Relaxed structures from a DFT study of interstitial H near the interface of SiO2 on Si0.5Ge0.5(001) strained to Si

They can include metastable forms and reference structures, such as a clean host or a free molecule. Learned potentials proposed many of the starting structures, and made any amorphous part.

A periodic cell (Ge44H7O69Si89, charge -1), relaxed in r2SCAN:
209
Lattice="10.8886 0 0 0 10.8886 0 0.5626 0.159 30.5215" pbc="T T T"
O 2.818 8.193 0.158
O 8.331 2.717 0.284
Si 1.638 7.134 0.604
Si 3.911 9.35 0.608
Si 1.288 1.239 0.699
Si 4.378 4.193 0.734
Si 9.104 9.153 0.738
Si 7.224 1.605 0.799
Si 9.422 3.825 0.83
Si 7.481 7.382 0.759
Si 2.771 5.464 1.904
Ge 5.596 8.26 1.933
Si 2.793 0.01 2.006
Si 8.291 5.532 2.001
Ge 0.098 8.283 1.982
Ge 5.686 2.827 2.127
Si 8.245 10.865 2.116
Ge 0.09 2.665 2.155
Ge 4.188 6.816 3.327
Ge 4.188 1.394 3.388
Si 1.513 4.106 3.395
Ge 9.691 6.819 3.435
Si 1.469 9.586 3.44
Ge 9.604 1.302 3.549
Si 7.005 4.203 3.498
Si 6.858 9.576 3.478
Si 2.86 2.785 4.796
Ge 5.533 5.471 4.846
Si 2.855 8.211 4.758
Si 8.282 8.215 4.794
Si 8.308 2.792 4.86
Ge 0.149 5.414 4.852
Ge 0.12 10.843 4.929
Ge 5.512 10.904 4.881
Ge 1.527 1.403 6.232
Ge 6.949 1.408 6.243
Si 4.176 4.101 6.236
Ge 1.552 6.83 6.213
Ge 6.957 6.85 6.232
Si 4.138 9.528 6.237
Si 9.649 4.086 6.266
Si 9.592 9.505 6.267
Ge 5.566 2.783 7.65
Si 2.85 5.433 7.642
Si 8.281 5.425 7.621
Ge 5.56 8.227 7.646
Ge 11.017 8.182 7.633
Si 2.82 10.872 7.633
Si 8.271 10.877 7.642
Ge 0.141 2.758 7.673
Ge 4.169 1.369 9.017
Ge 9.634 6.778 9.029
Si 1.492 9.534 9.039
Ge 9.62 1.352 9.062
Si 1.535 4.089 9.057
Si 6.968 4.1 9.051
Ge 4.191 6.81 9.059
Si 6.937 9.558 9.058
Si 2.873 2.748 10.448
Ge 11.015 5.388 10.448
Si 2.837 8.211 10.438
Si 8.287 8.174 10.398
Ge 5.54 10.898 10.448
Si 8.287 2.756 10.46
Ge 5.588 5.413 10.466
Ge 11.007 10.841 10.472
Ge 1.548 1.35 11.847
Ge 1.529 6.779 11.831
Si 9.589 9.479 11.821
Si 4.155 9.566 11.841
Ge 6.909 1.402 11.871
Si 4.215 4.065 11.868
Si 9.647 4.06 11.869
Ge 6.995 6.804 11.859
Ge 11.048 2.717 13.25
Si 2.895 5.41 13.237
Ge 10.955 8.107 13.205
Ge 5.565 8.229 13.179
Si 8.215 10.806 13.174
Si 8.327 5.398 13.275
Si 2.852 10.874 13.309
Ge 5.555 2.779 13.373
Ge 9.6 1.243 14.516
Si 1.578 4.062 14.623
Ge 4.249 6.839 14.61
Si 1.458 9.427 14.553
Si 6.899 9.519 14.64
Si 7.014 4.13 14.741
Ge 9.639 6.753 14.739
Ge 4.168 1.361 14.81
Si 10.934 10.697 15.857
Si 8.358 2.641 15.986
Si 2.8 8.153 15.975
Si 8.252 8.21 16.032
Ge 11.122 5.356 16.076
Ge 5.796 5.694 16.092
Si 3.018 2.977 16.169
Ge 5.597 10.831 16.164
O 1.097 0.816 16.607
Si 10.101 3.565 17.236
Si 4.222 4.568 17.323
Si 9.429 9.706 17.331
Si 7.294 1.1 17.397
Si 1.824 6.548 17.377
Si 3.991 9.546 17.403
Si 0.831 1.97 17.715
O 2.316 2.637 17.665
Ge 6.941 7.152 17.712
O 3.065 5.601 17.886
O 8.411 10.883 17.882
H 3.081 10.511 18.079
O 4.983 3.883 18.584
H 9.763 3.958 18.615
O 9.99 8.899 18.64
O 6.734 1.882 18.708
O 1.111 7.162 18.701
Si 5.394 8.513 18.932
O 0.393 1.24 19.082
O 7.564 4.35 19.145
Si 6.311 3.324 19.313
O 9.59 6.35 19.39
Si 10.622 7.615 19.413
Si 8.012 5.896 19.475
O 6.01 9.828 19.718
O 4.897 7.487 20.114
Si 10.979 1.253 20.671
O 5.902 3.112 20.845
O 11.018 8.102 20.897
O 9.383 1.226 20.992
O 7.615 6.066 21.023
O 4.665 0.797 21.182
O 0.74 2.607 21.243
Si 5.694 10.44 21.2
O 0.708 10.748 21.243
O 3.319 3.01 21.445
Si 4.755 2.338 21.693
Si 4.725 7.675 21.733
O 7.062 0.13 21.803
Si 10.895 9.409 21.852
O 1.697 4.991 21.998
O 9.311 9.709 22.024
Si 8.627 0.29 22.102
Si 1.879 3.366 22.102
O 3.195 7.27 22.071
O 5.023 9.239 22.058
Si 7.147 5.941 22.57
O 5.747 6.765 22.587
Si 2.448 6.104 22.915
O 6.925 4.424 23.095
O 5.194 2.45 23.243
O 0.699 9.122 23.262
O 8.842 0.943 23.545
O 8.319 6.554 23.472
O 1.711 2.803 23.601
O 3.609 5.306 23.705
O 1.439 6.743 23.992
Si 6.206 3.382 24.113
H 2.126 3.249 24.348
Si 0.693 8.09 24.505
O 7.208 2.421 24.919
Si 8.18 1.115 25.021
Si 8.62 7.091 24.98
O 10.107 7.725 24.976
O 5.386 4.239 25.218
Si 4.045 5.133 25.248
O 7.504 8.146 25.329
O 7.453 10.659 25.467
O 1.465 8.78 25.722
O 2.801 4.272 25.859
O 9.415 1.513 25.992
O 8.699 5.777 25.977
O 4.258 6.552 25.964
Si 7.184 9.381 26.535
H 2.939 10.66 26.534
O 5.573 8.861 26.588
O 0.753 2.81 26.663
Si 2.2 9.476 26.979
Si 2.012 3.69 27.139
Si 4.62 7.694 27.084
Si 10.172 2.3 27.154
H 8.311 8.835 27.349
O 9.345 3.65 27.541
Si 8.932 5.228 27.471
O 3.216 8.357 27.587
O 6.906 10.49 27.873
O 3.022 2.749 27.962
O 5.226 4.237 28.033
O 1.585 4.939 28.058
O 1.087 9.958 28.072
O 10.115 6.103 28.203
O 7.57 5.405 28.322
O 5.32 6.874 28.31
O 10.401 1.245 28.383
O 5.231 1.561 28.386
Si 4.471 2.933 28.637
Si 6.018 5.486 28.717
Si 6.104 0.331 28.988
Si 11.409 5.623 29.05
Si 11.014 10.79 29.066
O 9.884 9.793 29.69
O 1.32 6.8 29.827
O 5.074 10.237 29.814
H 7.754 7.299 29.852
O 7.114 1.025 30.064
O 10.887 4.519 30.109
H 2.401 2.274 30.198
O 4.306 3.254 30.224
O 5.882 5.343 30.341
O 0.928 0.314 30.416

A periodic cell (Ge44H7O69Si89, net moment 1 μB), relaxed in r2SCAN:
209
Lattice="10.8886 0 0 0 10.8886 0 0.5626 0.159 30.5215" pbc="T T T"
O 2.848 8.099 0.144
O 8.351 2.626 0.262
Si 1.185 1.038 0.632
Si 4.353 4.125 0.638
Si 1.675 7.04 0.625
Si 3.919 9.254 0.647
Si 7.269 1.502 0.796
Si 9.423 3.741 0.84
Si 7.481 7.275 0.864
Si 9.115 8.961 1.049
Si 2.783 5.358 1.904
Ge 5.671 2.746 2.047
Ge 5.587 8.18 1.987
Si 2.732 10.782 1.989
Ge 0.113 2.561 2.112
Si 8.288 5.406 2.056
Ge 0.158 8.119 2.094
Si 8.249 10.788 2.178
Ge 4.154 1.322 3.339
Si 1.513 4.006 3.393
Ge 4.179 6.722 3.35
Si 6.978 4.083 3.503
Ge 9.686 6.686 3.502
Si 1.484 9.49 3.502
Si 6.848 9.509 3.52
Ge 9.624 1.241 3.566
Si 2.866 2.707 4.799
Si 2.865 8.116 4.804
Si 8.286 8.142 4.817
Si 8.3 2.708 4.878
Ge 0.158 5.289 4.892
Ge 5.536 5.384 4.86
Ge 5.473 10.847 4.88
Ge 0.123 10.774 4.956
Ge 1.543 6.745 6.242
Ge 6.956 6.779 6.249
Ge 1.532 1.339 6.253
Ge 6.93 1.334 6.254
Si 4.171 4.031 6.254
Si 9.637 3.998 6.302
Si 9.59 9.439 6.293
Si 4.134 9.464 6.266
Si 8.285 5.367 7.646
Ge 0.143 2.689 7.703
Ge 5.573 2.73 7.671
Si 2.854 5.37 7.67
Ge 11.021 8.123 7.658
Ge 5.567 8.17 7.664
Si 2.82 10.814 7.661
Si 8.264 10.818 7.661
Ge 4.168 1.323 9.037
Ge 9.612 1.299 9.09
Si 1.53 4.039 9.083
Si 6.967 4.057 9.08
Ge 9.633 6.73 9.055
Ge 4.189 6.767 9.082
Si 1.49 9.487 9.07
Si 6.935 9.508 9.082
Si 8.291 8.137 10.421
Si 2.879 2.712 10.471
Si 8.295 2.723 10.491
Ge 5.593 5.386 10.495
Ge 11.023 5.353 10.477
Si 2.845 8.176 10.471
Ge 11.008 10.804 10.502
Ge 5.542 10.862 10.47
Si 9.584 9.449 11.845
Ge 1.549 1.327 11.874
Ge 6.903 1.379 11.894
Si 4.211 4.045 11.89
Si 9.652 4.039 11.905
Ge 1.53 6.753 11.866
Ge 6.997 6.787 11.892
Si 4.159 9.544 11.877
Ge 10.955 8.093 13.232
Ge 5.583 8.227 13.221
Si 8.212 10.787 13.191
Ge 11.066 2.708 13.285
Si 2.904 5.393 13.274
Si 8.337 5.395 13.309
Si 2.859 10.866 13.342
Ge 5.559 2.777 13.393
Ge 9.597 1.23 14.518
Ge 4.266 6.832 14.641
Si 1.453 9.423 14.574
Si 1.587 4.062 14.675
Si 6.91 9.529 14.691
Ge 4.169 1.381 14.838
Si 7.016 4.134 14.766
Ge 9.64 6.761 14.782
Si 10.937 10.713 15.875
Si 8.378 2.647 15.983
Si 2.805 8.154 15.982
Ge 11.13 5.376 16.119
Ge 5.82 5.708 16.141
Si 8.277 8.236 16.092
Si 3.031 2.988 16.231
Ge 5.618 10.884 16.198
O 1.089 0.887 16.566
Si 10.084 3.594 17.266
Si 7.321 1.163 17.444
Si 4.242 4.594 17.378
Si 1.839 6.572 17.415
Si 3.972 9.6 17.369
Si 9.448 9.753 17.388
Si 0.817 1.993 17.72
O 2.311 2.643 17.723
Ge 6.952 7.198 17.781
O 3.073 5.62 17.933
O 8.414 10.921 17.937
H 3.051 10.549 18.056
H 9.658 3.972 18.625
O 5.028 3.964 18.659
O 1.137 7.216 18.735
O 10.014 8.966 18.716
O 6.835 2.016 18.751
Si 5.351 8.578 18.895
O 0.353 1.184 19.044
Si 6.352 3.419 19.401
O 7.567 4.502 19.423
O 9.624 6.418 19.47
Si 10.662 7.676 19.463
Si 8.036 6.054 19.649
O 5.941 9.883 19.73
O 4.782 7.55 20.049
Si 10.977 1.241 20.632
O 5.908 3.143 20.913
O 9.388 1.193 21.006
O 11.07 8.145 20.958
O 0.74 2.616 21.147
O 7.768 6.387 21.23
Si 5.675 10.438 21.236
O 4.703 0.833 21.328
O 0.757 10.786 21.259
O 3.317 3.019 21.537
Si 4.587 7.704 21.654
Si 4.772 2.389 21.772
O 7.093 10.892 21.839
O 1.613 4.995 21.923
Si 10.988 9.452 21.909
O 3.062 7.302 22.002
Si 8.642 0.273 22.126
Si 1.826 3.374 22.065
O 4.958 9.233 22.06
O 9.414 9.74 22.184
O 5.548 6.712 22.482
Si 7.056 6.178 22.675
Si 2.373 6.098 22.833
O 7.059 4.62 23.139
O 5.277 2.587 23.302
O 0.862 9.176 23.298
O 8.762 1.008 23.552
O 1.551 2.834 23.56
O 3.538 5.264 23.59
O 7.734 7.062 23.853
O 1.425 6.716 23.982
Si 6.278 3.577 24.112
H 1.956 3.264 24.318
Si 0.725 8.085 24.479
O 10.076 7.747 24.732
Si 8.143 1.282 25.008
O 7.294 2.657 24.965
Si 4.001 5.203 25.126
O 5.422 4.45 25.173
Si 8.617 7.304 25.188
O 7.204 10.913 25.458
O 4.131 6.682 25.746
O 2.834 4.346 25.841
O 1.361 8.662 25.833
O 9.388 1.48 26.023
O 8.682 5.917 26.028
O 8.046 8.492 26.14
H 3.046 10.533 26.078
O 5.52 8.88 26.232
Si 6.941 9.635 26.423
O 0.8 2.871 26.467
Si 2.296 9.526 26.835
Si 4.614 7.704 26.903
Si 10.242 2.392 27.043
Si 2.072 3.659 27.078
O 9.383 3.715 27.395
Si 8.972 5.279 27.484
O 3.328 8.46 27.529
O 3.118 2.651 27.788
O 5.325 4.127 27.945
O 5.423 6.825 28.007
O 6.982 10.22 27.953
O 1.429 10.293 27.964
O 1.623 4.799 28.119
O 10.197 6.102 28.182
O 5.337 1.436 28.327
O 10.589 1.482 28.333
O 7.619 5.381 28.358
Si 4.537 2.829 28.539
Si 6.03 5.442 28.61
O 9.88 9.835 28.7
H 8.966 10.138 28.654
Si 11.09 10.902 28.822
Si 6.147 0.222 29.039
Si 0.56 5.558 29.068
O 1.38 6.727 29.824
O 5.122 10.148 29.839
H 7.79 7.234 29.941
O 7.263 0.877 29.997
H 2.39 1.956 30.077
O 4.309 3.16 30.113
O 10.835 4.493 30.106
O 5.735 5.367 30.211
O 0.689 0.182 30.369

A periodic cell (Ge44H7O69Si89, charge +1), relaxed in r2SCAN:
209
Lattice="10.8886 0 0 0 10.8886 0 0.5626 0.159 30.5215" pbc="T T T"
O 2.861 8.149 0.109
O 8.379 2.649 0.237
Si 4.387 4.132 0.611
Si 1.703 7.063 0.563
Si 3.938 9.303 0.608
Si 1.288 1.187 0.691
Si 7.28 1.541 0.772
Si 9.443 3.776 0.815
Si 7.469 7.325 0.765
Si 9.11 9.065 0.895
Si 2.806 5.389 1.858
Ge 5.605 8.228 1.949
Ge 5.702 2.789 2.036
Si 8.306 5.475 1.986
Ge 0.17 8.197 1.973
Si 2.808 10.857 1.981
Ge 0.119 2.638 2.142
Si 8.265 10.845 2.159
Ge 4.202 1.38 3.347
Ge 4.198 6.757 3.307
Si 1.534 4.084 3.382
Ge 9.69 6.781 3.427
Si 1.493 9.555 3.433
Si 7.005 4.15 3.462
Si 6.863 9.547 3.497
Ge 9.647 1.282 3.561
Si 2.873 8.169 4.742
Si 2.882 2.764 4.781
Si 8.319 2.768 4.846
Ge 0.17 5.393 4.844
Ge 5.553 5.43 4.829
Si 8.296 8.19 4.799
Ge 0.15 10.811 4.933
Ge 5.515 10.902 4.872
Ge 1.551 1.386 6.227
Ge 6.961 1.396 6.239
Si 4.19 4.08 6.231
Ge 1.563 6.815 6.212
Ge 6.968 6.82 6.224
Si 4.148 9.508 6.219
Si 9.658 4.069 6.253
Si 9.609 9.485 6.269
Si 2.867 5.421 7.637
Si 8.299 5.409 7.619
Ge 0.146 8.17 7.64
Ge 5.572 8.213 7.632
Si 2.838 10.855 7.628
Si 8.286 10.868 7.637
Ge 0.156 2.746 7.662
Ge 5.584 2.775 7.652
Ge 4.181 1.36 9.013
Ge 9.647 6.768 9.03
Si 1.507 9.532 9.044
Si 6.946 9.552 9.048
Ge 9.63 1.351 9.06
Si 1.544 4.085 9.05
Si 6.981 4.099 9.056
Ge 4.2 6.809 9.056
Si 2.886 2.749 10.44
Si 2.852 8.213 10.447
Si 8.297 8.175 10.389
Ge 5.552 10.896 10.445
Si 8.303 2.759 10.467
Ge 5.602 5.424 10.469
Ge 11.033 5.387 10.451
Ge 11.022 10.849 10.473
Ge 1.56 1.364 11.849
Ge 1.539 6.787 11.842
Si 9.593 9.486 11.812
Ge 6.912 1.41 11.871
Si 4.22 4.076 11.862
Si 9.662 4.071 11.879
Ge 7.006 6.822 11.864
Si 4.168 9.576 11.852
Si 2.91 5.42 13.248
Ge 10.957 8.124 13.204
Ge 5.587 8.254 13.196
Si 8.218 10.812 13.168
Ge 11.069 2.735 13.261
Si 8.341 5.423 13.28
Si 2.865 10.896 13.316
Ge 5.56 2.802 13.369
Ge 9.602 1.254 14.496
Si 1.457 9.451 14.547
Si 1.592 4.085 14.648
Ge 4.27 6.856 14.617
Si 7.02 4.156 14.737
Si 6.914 9.55 14.668
Ge 4.172 1.403 14.818
Ge 9.642 6.787 14.754
Si 10.936 10.73 15.855
Si 8.375 2.667 15.958
Si 2.804 8.175 15.955
Ge 11.13 5.394 16.086
Ge 5.819 5.719 16.114
Si 8.271 8.248 16.073
Si 3.026 3.004 16.212
Ge 5.617 10.897 16.175
O 1.084 0.901 16.555
Si 10.08 3.617 17.238
Si 3.974 9.611 17.35
Si 7.318 1.175 17.418
Si 4.238 4.609 17.353
Si 1.836 6.588 17.384
Si 9.444 9.763 17.366
Si 0.807 2.011 17.704
O 2.301 2.662 17.702
Ge 6.949 7.196 17.763
O 3.073 5.642 17.902
O 8.414 10.937 17.91
H 3.056 10.561 18.039
O 5.022 3.98 18.635
H 9.652 4.006 18.593
O 6.82 2.019 18.725
O 1.124 7.221 18.705
O 10.005 8.973 18.694
Si 5.343 8.568 18.877
O 11.222 1.207 19.028
Si 6.336 3.418 19.381
O 7.558 4.494 19.415
Si 10.652 7.678 19.436
O 9.611 6.423 19.458
Si 8.027 6.045 19.637
O 5.939 9.867 19.717
O 4.77 7.539 20.032
Si 10.942 1.247 20.614
O 5.874 3.13 20.889
O 11.066 8.142 20.933
O 9.353 1.192 20.989
O 0.692 2.619 21.15
O 7.759 6.359 21.226
Si 5.651 10.426 21.214
O 0.723 10.79 21.239
O 4.665 0.812 21.289
O 3.281 3 21.515
Si 4.577 7.689 21.636
Si 4.737 2.367 21.736
O 7.055 10.903 21.832
O 1.6 4.989 21.893
Si 10.955 9.45 21.874
Si 1.796 3.368 22.048
O 3.05 7.295 21.995
O 4.947 9.218 22.047
Si 8.611 0.26 22.098
O 9.374 9.722 22.133
O 5.532 6.692 22.47
Si 7.033 6.138 22.66
Si 2.345 6.092 22.809
O 7.024 4.581 23.132
O 5.234 2.553 23.274
O 0.807 9.178 23.28
O 8.744 0.963 23.544
O 1.528 2.851 23.556
O 3.495 5.265 23.599
O 1.367 6.703 23.94
O 7.718 7.001 23.857
Si 6.235 3.531 24.091
H 2.004 3.26 24.285
Si 0.686 8.074 24.443
O 10.042 7.76 24.764
Si 8.106 1.233 24.987
O 7.238 2.594 24.951
Si 3.956 5.155 25.129
O 5.377 4.401 25.16
Si 8.599 7.236 25.185
O 7.2 10.841 25.459
O 2.787 4.251 25.811
O 4.083 6.616 25.803
O 1.368 8.635 25.787
O 9.35 1.448 26.009
O 8.725 5.832 26.003
O 7.985 8.383 26.176
O 5.459 8.879 26.276
Si 6.919 9.574 26.43
H 2.827 10.623 26.402
O 0.807 2.697 26.634
Si 4.568 7.674 26.925
Si 2.164 9.43 26.933
Si 10.194 2.277 27.091
Si 2.088 3.575 27.092
O 9.398 3.639 27.461
Si 8.999 5.217 27.471
O 3.262 8.399 27.565
O 3.179 2.609 27.793
O 5.356 4.141 27.916
O 5.431 6.834 28.02
O 7.042 10.162 27.967
O 1.667 4.757 28.101
O 1.096 9.932 28.079
O 10.23 6.059 28.15
O 10.388 1.224 28.343
O 5.439 1.447 28.264
O 7.649 5.385 28.342
Si 4.611 2.821 28.507
Si 6.059 5.449 28.591
Si 6.199 0.221 29.005
Si 0.605 5.534 29.032
Si 11.069 10.834 29.029
H 8.994 9.714 29.095
O 9.813 9.802 29.619
O 1.412 6.732 29.762
H 7.787 7.34 29.829
O 5.126 10.185 29.789
O 7.3 0.863 29.992
H 2.396 2.125 30.097
O 4.403 3.134 30.087
O 10.894 4.478 30.086
O 5.779 5.373 30.195
O 0.835 0.259 30.45

A periodic cell (Ge44H7O69Si89, net moment 1 μB), relaxed in r2SCAN:
209
Lattice="10.8886 0 0 0 10.8886 0 0.5626 0.159 30.5215" pbc="T T T"
O 2.876 8.118 0.157
O 8.331 2.688 0.275
Si 1.123 1.033 0.501
Si 4.352 4.14 0.606
Si 1.679 7.073 0.582
Si 3.926 9.297 0.627
Si 9.15 9.091 0.732
Si 7.276 1.524 0.756
Si 9.429 3.784 0.823
Si 7.499 7.335 0.794
Si 2.788 5.391 1.886
Si 2.708 10.846 1.933
Ge 5.669 2.764 2.025
Si 8.281 5.469 2.023
Ge 0.115 8.201 1.977
Ge 5.611 8.212 1.962
Ge 0.145 2.584 2.061
Si 8.287 10.803 2.118
Ge 4.146 1.347 3.301
Ge 4.191 6.757 3.311
Si 1.51 4.04 3.355
Ge 9.696 6.762 3.435
Si 1.474 9.52 3.417
Ge 9.642 1.278 3.502
Si 6.979 4.118 3.455
Si 6.873 9.547 3.479
Si 2.865 2.739 4.776
Si 8.312 2.742 4.842
Ge 0.159 5.355 4.842
Ge 5.542 5.417 4.836
Si 2.862 8.158 4.762
Si 8.294 8.178 4.802
Ge 5.491 10.887 4.844
Ge 0.129 10.799 4.914
Ge 1.534 1.361 6.217
Ge 6.942 1.37 6.221
Si 4.176 4.063 6.223
Ge 1.551 6.783 6.207
Ge 6.963 6.806 6.221
Si 4.145 9.5 6.219
Si 9.647 4.046 6.252
Si 9.601 9.478 6.265
Si 2.86 5.403 7.649
Si 8.295 5.396 7.628
Ge 0.142 8.154 7.64
Ge 5.567 8.199 7.641
Si 2.832 10.843 7.638
Si 8.272 10.854 7.645
Ge 0.146 2.724 7.67
Ge 5.579 2.76 7.651
Ge 4.176 1.352 9.017
Ge 9.642 6.76 9.035
Si 1.503 9.514 9.048
Ge 9.62 1.336 9.067
Si 1.536 4.066 9.057
Si 6.975 4.084 9.059
Ge 4.194 6.796 9.062
Si 6.94 9.535 9.057
Si 8.295 8.163 10.409
Si 2.884 2.737 10.459
Si 8.298 2.748 10.483
Ge 5.6 5.412 10.482
Ge 11.03 5.378 10.463
Si 2.85 8.2 10.464
Ge 11.018 10.834 10.485
Ge 5.548 10.887 10.458
Si 9.594 9.474 11.83
Ge 1.557 1.35 11.863
Ge 6.91 1.399 11.886
Si 4.219 4.067 11.878
Si 9.659 4.063 11.892
Ge 1.538 6.773 11.857
Ge 7.003 6.809 11.881
Si 4.167 9.567 11.865
Ge 10.961 8.112 13.228
Ge 5.587 8.246 13.217
Si 8.221 10.804 13.188
Ge 11.07 2.726 13.279
Si 2.912 5.412 13.271
Si 8.343 5.414 13.304
Si 2.865 10.886 13.337
Ge 5.564 2.795 13.39
Ge 9.605 1.247 14.518
Ge 4.271 6.851 14.641
Si 1.462 9.441 14.572
Si 1.593 4.077 14.67
Si 6.92 9.542 14.689
Ge 4.175 1.395 14.837
Si 7.023 4.15 14.763
Ge 9.646 6.776 14.78
Si 10.942 10.724 15.879
Si 8.384 2.662 15.986
Si 2.811 8.17 15.988
Ge 11.136 5.385 16.119
Ge 5.826 5.722 16.14
Si 8.278 8.243 16.098
Si 3.03 2.998 16.233
Ge 5.624 10.891 16.197
O 1.091 0.895 16.576
Si 10.093 3.601 17.273
Si 7.325 1.171 17.444
Si 4.244 4.605 17.373
Si 1.839 6.586 17.421
Si 3.987 9.605 17.381
Si 9.454 9.757 17.395
Si 0.822 1.992 17.743
O 2.314 2.652 17.723
Ge 6.963 7.195 17.793
O 3.077 5.634 17.925
O 8.422 10.932 17.928
H 3.066 10.561 18.056
O 5.036 3.971 18.643
H 9.665 3.996 18.625
O 6.83 2.017 18.746
O 1.134 7.222 18.74
O 10.019 8.97 18.718
Si 5.366 8.576 18.913
O 0.366 1.179 19.063
Si 6.351 3.421 19.401
O 7.575 4.494 19.406
O 9.625 6.429 19.486
Si 10.666 7.686 19.485
Si 8.043 6.041 19.67
O 5.971 9.876 19.734
O 4.797 7.546 20.06
Si 10.98 1.24 20.659
O 5.895 3.153 20.907
O 9.389 1.188 21.016
O 11.08 8.159 20.972
O 0.734 2.626 21.15
O 7.765 6.337 21.248
Si 5.686 10.443 21.238
O 4.703 0.832 21.282
O 0.758 10.788 21.296
O 3.306 3.016 21.524
Si 4.599 7.703 21.67
Si 4.76 2.381 21.76
O 1.611 5.002 21.936
O 7.094 10.909 21.851
O 3.074 7.295 22.007
Si 10.987 9.452 21.951
Si 1.823 3.38 22.075
O 4.962 9.239 22.056
Si 8.646 0.276 22.151
O 9.406 9.735 22.191
O 5.565 6.723 22.5
Si 7.056 6.144 22.704
Si 2.381 6.099 22.852
O 7.018 4.588 23.167
O 5.264 2.542 23.288
O 0.842 9.169 23.345
O 8.786 1.009 23.571
O 1.553 2.826 23.562
O 3.544 5.246 23.589
O 7.774 7.01 23.863
O 1.453 6.728 24.006
Si 6.251 3.52 24.131
H 1.938 3.258 24.331
Si 0.74 8.082 24.543
O 10.097 7.703 24.787
Si 8.154 1.245 25.037
O 7.262 2.597 24.974
Si 3.964 5.142 25.139
O 5.367 4.358 25.195
Si 8.634 7.245 25.219
O 7.236 10.841 25.43
O 2.757 4.289 25.804
O 4.122 6.606 25.777
O 1.388 8.644 25.891
O 8.691 5.838 26.033
O 9.364 1.478 26.066
O 8.029 8.409 26.167
O 5.517 8.832 26.175
Si 6.944 9.582 26.414
H 2.929 10.568 26.364
O 0.783 2.757 26.578
Si 4.632 7.666 26.889
Si 2.243 9.451 27.029
Si 2.055 3.595 27.084
Si 10.218 2.283 27.178
O 9.406 3.665 27.483
Si 9.002 5.225 27.497
H 10.092 10.2 27.513
O 3.362 8.377 27.572
O 3.165 2.64 27.761
O 5.364 4.132 27.948
O 6.923 10.185 27.923
O 5.494 6.82 27.984
O 1.656 4.761 28.125
O 10.234 6.088 28.146
O 5.376 1.453 28.315
O 1.407 9.985 28.289
O 7.667 5.364 28.399
O 10.499 1.387 28.48
Si 4.568 2.833 28.52
Si 6.075 5.444 28.604
Si 10.806 10.61 28.77
Si 6.173 0.221 29.005
Si 0.594 5.558 29.034
O 9.806 9.562 29.666
O 1.425 6.731 29.778
O 5.133 10.185 29.841
H 7.739 7.245 29.896
O 7.268 0.894 29.981
H 2.35 1.971 29.974
O 4.309 3.17 30.097
O 10.856 4.543 30.117
O 5.746 5.382 30.207
O 0.605 0.181 30.405
